Relaxed structures from a DFT study of atomic I adsorbed on Ru(0001) precovered with 2.5 acac per nm²

They can include metastable forms and reference structures, such as a clean host or a free molecule. Learned potentials proposed many of the starting structures, and made any amorphous part.

A slab (C20H28IO8Ru100), relaxed in rev-vdW-DF2 with the first 50 atoms held:
157
Lattice="13.5531 0 0 -6.7765 11.7373 0 0 0 25" pbc="T T F"
Ru 0 1.565 6
Ru 2.711 1.565 6
Ru 5.421 1.565 6
Ru 8.132 1.565 6
Ru 10.842 1.565 6
Ru -1.355 3.912 6
Ru 1.355 3.912 6
Ru 4.066 3.912 6
Ru 6.777 3.912 6
Ru 9.487 3.912 6
Ru -2.711 6.26 6
Ru 0 6.26 6
Ru 2.711 6.26 6
Ru 5.421 6.26 6
Ru 8.132 6.26 6
Ru -4.066 8.607 6
Ru -1.355 8.607 6
Ru 1.355 8.607 6
Ru 4.066 8.607 6
Ru 6.776 8.607 6
Ru -5.421 10.955 6
Ru -2.711 10.955 6
Ru 0 10.955 6
Ru 2.711 10.955 6
Ru 5.421 10.955 6
Ru 1.355 0.782 8.138
Ru 4.066 0.782 8.138
Ru 6.777 0.782 8.138
Ru 9.487 0.782 8.138
Ru 12.198 0.782 8.138
Ru 0 3.13 8.138
Ru 2.711 3.13 8.138
Ru 5.421 3.13 8.138
Ru 8.132 3.13 8.138
Ru 10.843 3.13 8.138
Ru -1.355 5.477 8.138
Ru 1.355 5.477 8.138
Ru 4.066 5.477 8.138
Ru 6.777 5.477 8.138
Ru 9.487 5.477 8.138
Ru -2.711 7.825 8.138
Ru 0 7.825 8.138
Ru 2.711 7.825 8.138
Ru 5.421 7.825 8.138
Ru 8.132 7.825 8.138
Ru -4.066 10.172 8.138
Ru -1.355 10.172 8.138
Ru 1.355 10.172 8.138
Ru 4.066 10.172 8.138
Ru 6.777 10.172 8.138
Ru -1.356 8.611 10.246
Ru -0.009 1.571 10.283
Ru 2.697 1.569 10.287
Ru 5.418 1.566 10.289
Ru 8.115 1.557 10.269
Ru 10.844 1.561 10.264
Ru -1.35 3.915 10.298
Ru 1.351 3.911 10.28
Ru 4.068 3.902 10.276
Ru 6.769 3.921 10.291
Ru 9.482 3.928 10.262
Ru -2.711 6.268 10.273
Ru -0.009 6.27 10.273
Ru 2.702 6.251 10.267
Ru 5.42 6.261 10.27
Ru 8.122 6.261 10.27
Ru -4.072 8.612 10.27
Ru 1.361 8.601 10.264
Ru 4.071 8.611 10.271
Ru 6.781 8.604 10.273
Ru -5.432 10.967 10.291
Ru -2.725 10.96 10.259
Ru -0.005 10.963 10.27
Ru 2.694 10.952 10.295
Ru 5.412 10.955 10.287
Ru 9.476 0.79 12.306
Ru 12.144 0.762 12.339
Ru 2.754 3.141 12.322
Ru 5.379 3.119 12.319
Ru 8.158 3.127 12.303
Ru 10.799 3.152 12.32
Ru 4.07 5.422 12.312
Ru -1.403 5.504 12.325
Ru 1.374 5.519 12.338
Ru 9.525 5.502 12.306
Ru -2.688 7.797 12.307
Ru 5.462 7.789 12.333
Ru 8.177 7.831 12.345
Ru 4.014 10.124 12.337
Ru -4.052 10.176 12.324
Ru -1.366 10.176 12.302
Ru 1.337 0.816 12.399
Ru 4.058 0.793 12.353
Ru 6.788 0.814 12.38
Ru -0.015 3.178 12.366
Ru -0.017 7.82 12.399
Ru 2.761 7.78 12.409
Ru 1.341 10.156 12.385
Ru 6.77 10.153 12.358
Ru 6.799 5.446 12.473
O 9.49 2.464 13.997
O 1.834 6.66 14.107
O 3.243 9.089 14.075
H 6.339 9.597 14.119
O 5.603 7.459 14.345
O 12.165 0.63 14.395
O 6.855 1.326 14.449
C 5.881 6.155 14.418
C 0.704 7.414 14.398
C 2.036 9.681 14.405
C 13.371 0.112 14.471
O -0.056 3.108 14.454
O 8.409 7.752 14.46
C 0.841 8.857 14.481
C 1.002 0.939 14.591
H 3.805 5.496 14.582
C 7.263 5.67 14.627
I -2.662 10.774 14.607
C 0.982 2.376 14.702
C 6.696 10.405 14.868
H -0.456 5.709 15.037
C 8.242 6.643 15.047
H 0.005 9.352 14.981
H 1.862 0.46 15.062
H 5.017 4.28 15.14
C 4.786 5.352 15.087
H 2.946 11.51 15.106
H 2.188 4.1 15.158
H 7.323 4.71 15.15
H 7.693 10.108 15.211
H 3.072 2.532 15.289
C 9.437 2.655 15.298
C 2.113 3.043 15.446
H 10.987 4.109 15.377
C -0.23 6.734 15.374
C 2.201 10.769 15.435
H -1.171 7.296 15.469
C 7.075 1.812 15.6
H 5.929 10.197 15.635
H 1.248 11.27 15.63
H 11.502 2.469 15.727
C 10.686 3.188 15.908
C 8.293 2.397 16.041
H -3.432 6.247 15.965
H 4.996 1.952 16.109
H 4.636 5.76 16.106
C 9.074 6.406 16.276
H 0.252 6.67 16.369
H 2.566 10.316 16.376
H 1.867 3.001 16.524
C 5.947 1.708 16.603
H 8.737 5.538 16.856
H 9.057 7.311 16.9
H 5.863 0.667 16.959
H 10.579 3.385 16.982
H 8.343 2.656 17.099
H 6.095 2.364 17.471

A slab (C20H28IO8Ru100), relaxed in rev-vdW-DF2 with the first 50 atoms held:
157
Lattice="13.5531 0 0 -6.7765 11.7373 0 0 0 25" pbc="T T F"
Ru 0 1.565 6
Ru 2.711 1.565 6
Ru 5.421 1.565 6
Ru 8.132 1.565 6
Ru 10.842 1.565 6
Ru -1.355 3.912 6
Ru 1.355 3.912 6
Ru 4.066 3.912 6
Ru 6.777 3.912 6
Ru 9.487 3.912 6
Ru -2.711 6.26 6
Ru 0 6.26 6
Ru 2.711 6.26 6
Ru 5.421 6.26 6
Ru 8.132 6.26 6
Ru -4.066 8.607 6
Ru -1.355 8.607 6
Ru 1.355 8.607 6
Ru 4.066 8.607 6
Ru 6.776 8.607 6
Ru -5.421 10.955 6
Ru -2.711 10.955 6
Ru 0 10.955 6
Ru 2.711 10.955 6
Ru 5.421 10.955 6
Ru 1.355 0.782 8.138
Ru 4.066 0.782 8.138
Ru 6.777 0.782 8.138
Ru 9.487 0.782 8.138
Ru 12.198 0.782 8.138
Ru 0 3.13 8.138
Ru 2.711 3.13 8.138
Ru 5.421 3.13 8.138
Ru 8.132 3.13 8.138
Ru 10.843 3.13 8.138
Ru -1.355 5.477 8.138
Ru 1.355 5.477 8.138
Ru 4.066 5.477 8.138
Ru 6.777 5.477 8.138
Ru 9.487 5.477 8.138
Ru -2.711 7.825 8.138
Ru 0 7.825 8.138
Ru 2.711 7.825 8.138
Ru 5.421 7.825 8.138
Ru 8.132 7.825 8.138
Ru -4.066 10.172 8.138
Ru -1.355 10.172 8.138
Ru 1.355 10.172 8.138
Ru 4.066 10.172 8.138
Ru 6.777 10.172 8.138
Ru -0.011 1.569 10.283
Ru 2.712 1.57 10.263
Ru 5.427 1.566 10.28
Ru 8.133 1.559 10.28
Ru 10.84 1.567 10.277
Ru -1.342 3.917 10.286
Ru 1.349 3.917 10.283
Ru 4.072 3.917 10.277
Ru 6.78 3.913 10.279
Ru 9.488 3.926 10.288
Ru -2.704 6.258 10.251
Ru -0.015 6.258 10.269
Ru 2.713 6.257 10.264
Ru 5.43 6.252 10.279
Ru 8.134 6.256 10.274
Ru -4.057 8.614 10.273
Ru -1.354 8.61 10.271
Ru 1.359 8.626 10.269
Ru 4.066 8.605 10.283
Ru 6.773 8.61 10.267
Ru -2.715 10.949 10.279
Ru -5.418 10.961 10.28
Ru 0.006 10.967 10.284
Ru 2.716 10.96 10.297
Ru 5.418 10.961 10.277
Ru 1.366 0.801 12.335
Ru 4.086 0.772 12.342
Ru 6.765 0.76 12.317
Ru 2.704 3.131 12.333
Ru 5.427 3.129 12.338
Ru 8.161 3.127 12.338
Ru 0.007 3.165 12.319
Ru 10.857 3.167 12.325
Ru 1.337 5.492 12.331
Ru 4.064 5.486 12.342
Ru 9.502 5.489 12.307
Ru 0.018 7.819 12.298
Ru 2.694 7.801 12.298
Ru 5.447 7.828 12.303
Ru 8.091 7.842 12.299
Ru -1.332 10.193 12.306
Ru 6.794 10.159 12.316
Ru 9.498 0.79 12.368
Ru 12.23 0.8 12.439
Ru -1.373 5.492 12.399
Ru -2.74 7.85 12.427
Ru -4.072 10.139 12.38
Ru 4.091 10.137 12.352
Ru 1.345 10.166 12.372
Ru 6.811 5.494 12.46
O 1.383 6.961 13.991
H 8.287 2.628 14.341
O 9.88 0.835 14.393
O 5.603 3.328 14.37
H 10.749 3.447 14.44
C 6.646 4.143 14.431
O 4.129 5.809 14.425
C -3.393 7.297 14.412
C -2.94 8.736 14.409
O -3.903 9.676 14.387
O 1.416 9.769 14.386
O 4.418 9.995 14.441
C 11.137 1.271 14.474
O -1.577 5.734 14.542
C 12.276 0.4 14.632
I 2.733 1.575 14.589
C 6.492 5.58 14.664
H 9.1 7.26 14.717
C 5.456 10.704 14.743
H -1.308 10.086 14.847
H -0.38 0.863 15.049
C 11.285 2.666 15.041
C 7.903 3.495 14.96
C 5.197 6.094 15.044
H -1.223 2.983 15.146
H 8.717 4.208 15.129
C -2.562 6.303 15.092
H 6.733 9.011 15.138
H 7.33 6.037 15.198
H -0.952 8.372 15.232
C -1.737 9.139 15.229
C 1.46 6.945 15.31
H -6.034 10.587 15.441
H 2.189 4.955 15.538
C 6.573 10.034 15.506
C 1.586 9.449 15.596
H 0.427 5.123 15.656
H 7.643 2.98 15.904
C 1.384 5.591 15.94
H 10.78 2.687 16.027
H 4.511 7.874 16.016
C 1.586 8.102 16.065
H 2.452 11.302 16.179
C 5.048 6.947 16.272
H -2.062 9.337 16.27
C -2.834 6.003 16.541
H 6.27 9.977 16.569
C 1.727 10.58 16.581
H 9.644 5.841 16.713
H 6.013 7.185 16.735
H 0.76 11.108 16.658
H -2.265 5.128 16.879
H 1.459 5.643 17.034
H 4.427 6.398 17
H -2.546 6.877 17.15
H 1.673 7.966 17.144
H 2.024 10.235 17.58

A slab (C20H28IO8Ru100), relaxed in rev-vdW-DF2 with the first 50 atoms held:
157
Lattice="13.5531 0 0 -6.7765 11.7373 0 0 0 25" pbc="T T F"
Ru 0 1.565 6
Ru 2.711 1.565 6
Ru 5.421 1.565 6
Ru 8.132 1.565 6
Ru 10.842 1.565 6
Ru -1.355 3.912 6
Ru 1.355 3.912 6
Ru 4.066 3.912 6
Ru 6.777 3.912 6
Ru 9.487 3.912 6
Ru -2.711 6.26 6
Ru 0 6.26 6
Ru 2.711 6.26 6
Ru 5.421 6.26 6
Ru 8.132 6.26 6
Ru -4.066 8.607 6
Ru -1.355 8.607 6
Ru 1.355 8.607 6
Ru 4.066 8.607 6
Ru 6.776 8.607 6
Ru -5.421 10.955 6
Ru -2.711 10.955 6
Ru 0 10.955 6
Ru 2.711 10.955 6
Ru 5.421 10.955 6
Ru 1.355 0.782 8.138
Ru 4.066 0.782 8.138
Ru 6.777 0.782 8.138
Ru 9.487 0.782 8.138
Ru 12.198 0.782 8.138
Ru 0 3.13 8.138
Ru 2.711 3.13 8.138
Ru 5.421 3.13 8.138
Ru 8.132 3.13 8.138
Ru 10.843 3.13 8.138
Ru -1.355 5.477 8.138
Ru 1.355 5.477 8.138
Ru 4.066 5.477 8.138
Ru 6.777 5.477 8.138
Ru 9.487 5.477 8.138
Ru -2.711 7.825 8.138
Ru 0 7.825 8.138
Ru 2.711 7.825 8.138
Ru 5.421 7.825 8.138
Ru 8.132 7.825 8.138
Ru -4.066 10.172 8.138
Ru -1.355 10.172 8.138
Ru 1.355 10.172 8.138
Ru 4.066 10.172 8.138
Ru 6.777 10.172 8.138
Ru 0.001 1.571 10.283
Ru 2.705 1.56 10.301
Ru 5.419 1.567 10.288
Ru 8.122 1.562 10.272
Ru 10.845 1.56 10.265
Ru -1.353 3.911 10.303
Ru 1.352 3.916 10.285
Ru 4.072 3.907 10.288
Ru 6.765 3.919 10.297
Ru 9.481 3.927 10.261
Ru -2.717 6.27 10.275
Ru -0.001 6.261 10.279
Ru 2.707 6.264 10.28
Ru 5.423 6.261 10.272
Ru 8.119 6.259 10.271
Ru -4.064 8.611 10.272
Ru -1.34 8.597 10.277
Ru 1.353 8.604 10.273
Ru 4.074 8.61 10.27
Ru 6.783 8.601 10.267
Ru -5.435 10.963 10.277
Ru -2.713 10.961 10.257
Ru 0.011 10.959 10.274
Ru 2.701 10.955 10.272
Ru 5.422 10.954 10.278
Ru 9.478 0.767 12.314
Ru 12.165 0.76 12.349
Ru 2.752 3.134 12.347
Ru 5.401 3.117 12.324
Ru 8.148 3.13 12.313
Ru 10.79 3.141 12.32
Ru -1.417 5.493 12.341
Ru 1.363 5.501 12.345
Ru 4.071 5.45 12.324
Ru 9.502 5.494 12.302
Ru -2.712 7.812 12.3
Ru 5.45 7.843 12.339
Ru 2.74 7.853 12.329
Ru -4.066 10.181 12.319
Ru -1.344 10.175 12.308
Ru 1.352 10.191 12.315
Ru 4.065 10.174 12.301
Ru 6.775 10.151 12.314
Ru 1.329 0.775 12.412
Ru 4.077 0.773 12.357
Ru 6.797 0.805 12.389
Ru -0.023 3.145 12.352
Ru -0.003 7.842 12.445
Ru 8.173 7.841 12.355
Ru 6.789 5.455 12.47
O 9.5 2.385 13.987
H 2.752 3.683 14.291
O 5.614 7.554 14.343
O 12.125 0.652 14.431
O 0.029 3.046 14.408
H -1.347 5.094 14.396
H 3.681 5.654 14.434
O 1.297 5.801 14.379
C 5.808 6.234 14.399
O 2.75 8.262 14.401
O 6.858 1.114 14.483
C 1.07 2.262 14.536
C 0.253 6.613 14.474
O 8.443 7.68 14.472
C 13.281 0.098 14.65
C 0.97 0.83 14.614
C 7.153 5.678 14.639
C 0.374 8.045 14.642
I -2.673 10.679 14.607
C 1.631 8.728 14.815
C 2.343 2.909 15.009
C 4.638 5.487 14.997
C -1 5.967 15.015
H 5.687 9.841 14.959
H 1.818 0.32 15.072
H 4.833 4.413 15.116
C 8.146 6.627 15.099
H -0.487 8.541 15.095
H 3.128 2.184 15.248
H 7.154 4.723 15.175
H -1.826 6.676 15.15
H 7.463 9.949 15.207
C 9.469 2.478 15.301
C 6.506 10.481 15.316
H 2.481 10.63 15.369
H 11.583 2.658 15.522
C 7.149 1.515 15.649
H 10.686 4.177 15.611
C 1.673 9.955 15.688
H 0.713 10.488 15.675
C 10.665 3.118 15.918
H 2.105 3.551 15.877
H -0.745 5.481 15.976
H 4.408 5.946 15.979
C 8.38 2.089 16.067
H 5.146 1.857 16.333
H 6.335 10.658 16.397
C 8.764 6.428 16.456
H -3.859 7.004 16.548
C 6.065 1.37 16.697
H 8.946 5.363 16.657
H 1.881 9.636 16.726
H 5.82 0.306 16.847
H 10.646 3.062 17.014
H 8.473 2.277 17.137
H 8.053 6.788 17.22
H 6.35 1.81 17.66
